Formula, Symmetry, Theory, Enthalpy of formation [eV atom⁻¹]
Nb4Pd9Pt3, Cm, BEEF-vdW, -0.48